hybrid DFT (HSE06) run on O vacancy with 2 added H atoms near the amorphous HfO2/amorphous InGa3Zn2O8 interface, 1.4 Å into the a-InGa3Zn2O8 from interface 1 (remark: one site in one model; shallow levels aren't counted; the passivant doesn't stay bonded at the defect; includes a wider rearrangement of the stack) finished: stable charge state q for any E_F in the a-InGa3Zn2O8 gap = 4 e
TASK run on hydrogen interstitial close to the amorphous Al2O3/amorphous InGa3Zn2O8 interface, 4.1 Å inside a-Al2O3 from interface 2, coordinated by 1 O (q = +1) or 2 Al (q = -1) (remark: one site in one model; shallow levels aren't counted) finished: stable charge state q for any E_F in the a-InGa3Zn2O8 gap = 1 e